Calculated properties

With RPBE, we obtain for W substituting for Cu at the coincidence interface of Al-terminated θ-CuAl2(001) with O-terminated α-quartz SiO2(0001) (one solute atom per 1.08 nm², matched at 3:5 surface cells, rotated by 15°, SiO2 strained by 3.5% and -0.4%) (remark: not checked against measurements; an idealized interface, with no sites tried inside the SiO2; the partner has distorted) an energy change on moving the solute from a substitutional site in bulk CuAl₂ to the most stable segregation site of -0.98 eV.
Calculations on P in place of Al at the coincident-lattice interface between the Al-terminated (001) face of θ-CuAl₂ and the Ta-terminated (0001) face of WC-type TaN (A = 1.08 nm² per solute, coincidence lattice of 3:15 surface meshes, azimuthal rotation 15°, TaN strained by 0.1% and -3.7%) with DFT-PBEsol (remark: not checked against measurements; an idealized interface, with no sites tried inside the TaN) yield an energy change on moving the solute from a substitutional site in bulk CuAl₂ to the most stable segregation site of -0.88 eV.